{"formula": "yttrium orthoscandate (YScO₃)", "sg": "R3c", "xc": "GGA-PBEsol", "calculated energy gap [eV]": 4.58, "measured": "YScO3 (amorphous): band gap = 6.0 eV (film)"}
{"formula": "B2 MgAu", "case": "under 10 GPa", "xc": "GGA-PBEsol", "unit cell dimension a [Å]": 3.163, "ρ [g/cc]": 11.61, "average nearest-neighbor distance [Å]": 2.739, "d_min(Au–first shell) [Å]": 2.739, "first-shell Au bond distance (max.) [Å]": 2.739, "volume change [%]": -8.344, "measured": "MgAu (CsCl type (B2), Pm-3m) at ambient pressure: a = 3.266 Å"}
{"formula": "Fe₆SnGe₂Si₃", "sg": "P3m1", "case": "+1.2% axial strain in the [0001] direction", "xc": "SevenNet-0 (machine-learned potential)", "volume per atom [A^3/atom]": 14.1}
{"formula": "ordered Sr₀.₅Ca₀.₅HfO₃", "sg": "P4/mmm", "xc": "LAK", "calculated energy gap [eV]": 4.59}
{"formula": "In2AuCl3", "sg": "P-3m1", "xc": "GGA-PBE", "harmonic average of the effective mass of holes over crystal directions [mₑ]": 0.577}
{"formula": "GeHf2O6", "sg": "C222", "case": "+0.5% biaxial strain in the (100) plane", "xc": "GGA-PBEsol", "strain energy [meV per atom]": 0.271, "average in-plane stress (tensile positive) [GPa]": 0.405}
{"formula": "HfSiC2", "sg": "P63mc", "xc": "GGA-PBEsol", "remark": "doubtful", "mean high-frequency relative permittivity": 12.88}
{"formula": "ordered Sn₀.₅Ge₀.₅O₂", "sg": "Cmmm", "case": "+1% axial strain in the [100] direction", "xc": "AM05", "volume per atom [A^3/atom]": 11.2}
{"formula": "Ru₂Co₂Cu₃Al₇", "sg": "P4mm", "xc": "r²SCAN", "near-Fermi-level density of states (DOS, window half-width ≈ 0.4 eV) [states/eV per atom]": 0.335, "spin polarization near the Fermi level [%]": 1.28, "largest atomic spin magnetic moment [Bohr magnetons]": 0.719}
{"formula": "cubic rubidium hexabromostannate(IV)", "case": "-1.5% (110) biaxial strain", "xc": "r²SCAN", "strain energy [meV per atom]": 1.482, "average in-plane stress (tensile positive) [GPa]": -0.429}
{"formula": "ordered Sn₀.₅Ge₀.₁₂₅Si₀.₃₇₅", "sg": "Pm", "xc": "LAK", "calculated energy gap [eV]": 0.00}
{"formula": "TiPdGe", "sg": "P-62m", "xc": "LDA", "remark": "doubtful: it includes the strain energy of another functional's geometry", "E_f [eV/atom]": -0.75}